When a (11-20) slab of CMgN2 (space group P63/mmc) (4.9 Å film) is calculated with WC, the conduction band minimum below the vacuum level is 1.85 eV.
When a (110) slab of CuHfPd (space group I4mm) (9.5 Å film) is calculated with PBEsol, the near-Fermi-level density of states (DOS, window half-width ≈ 0.2 eV) is 0.488 states/eV per atom.
When Te-site I (I_Te) (next to 5 Ba and 1 Ca) in ordered Ba0.75Ca0.25Te (space group Cmmm) (1 in 16) is calculated with PBEsol, the substitutional energy is 0.03 eV.
When a (100) slab of B2CNdRh2 (space group I4/mmm) (3.8 Å film) is calculated with r2SCAN, the near-Fermi-level density of states (DOS, window half-width ≈ 0.2 eV) is 0.545 states/eV per atom, the DOS spin polarization near EF is 36.44 % and the largest local magnetic moment (spin contribution) is 2.854 μ_B.